Simulation summary

Compound & Space group & Method & Result \\
\hline
Ti$_9$Ta$_4$Al$_{11}$ & Cmmm, no. 65 & DFT (r2SCAN) & net magnetic moment 0.1 μB per atom \\
YAl$_6$Si$_{18}$O$_2$N$_{30}$ & P1, no. 1 & DFT (r2SCAN) & nearest neighbours (Si–N) 1.64 Å; nearest neighbours (Si–O) 1.76 Å; nearest neighbours (Al–N) 1.78 Å; nearest neighbours (Al–O) 1.81 Å; nearest neighbours (Y–N) 2.30 Å \\
La2ScPd3Ge4 & P-4m2 & DFT (r2SCAN) & reflectance (450 nm) 47 %; reflectance (550 nm) 46 %; reflectance (633 nm) 48 %; reflectance (650 nm) 49 % \\
Pd$_7$Al & Fm$\bar{3}$m, no. 225 & DFT (r2SCAN) & nearest neighbours (Pd–Al) 2.75 Å; nearest neighbours (Pd–Pd) 2.75 Å \\
V$_2$(OH)$_2$BrCl & P3m1, no. 156 & hybrid DFT (HSE06) & computed band gap 3.8 eV \\
Ti$_2$VAg & P4/mmm, no. 123 & DFT (r2SCAN) & nearest neighbours (Ti–V) 2.67 Å; nearest neighbours (Ti–Ag) 2.88 Å \\
C$_{16}$H$_{13}$NO$_3$S$_2$ & P2$_1$, no. 4 & r2SCAN+rVV10 & formation energy -0.1 eV per atom \\
BaSrGaAl & Amm2 & DFT (r2SCAN) & interband ε2 (0.5 eV) 29; interband ε2 (0.75 eV) 19; interband ε2 (1 eV) 14; interband ε2 (1.25 eV) 18; interband ε2 (1.5 eV) 15; interband ε2 (2 eV) 10 \\